r2SCANh gives LiBeAs (P4/nmm) a theoretical least direct gap of 2.18 eV, a theoretical band gap with spin-orbit coupling of 1.72 eV, a density of 3.49 g/cm³ and an energy above competing phases of -116 meV/atom. Experiment gives it a density of 3.41 g/cm³ (ZrSiS type, single crystal).
r2SCAN+U, at 300 K with vibrations predicts that Li4Cr5Ti3O16 (P2/m) has a volume at 300 K with vibrations by r2SCAN+U of 10.33 Å³ per atom.
DFT (r2SCAN) gives Zr2Ti2N3 (C2/m) a bulk modulus of 220 GPa.
optB86b-vdW gives Cu8Si (I4/mmm) a net magnetic moment of 0.00 μB/atom.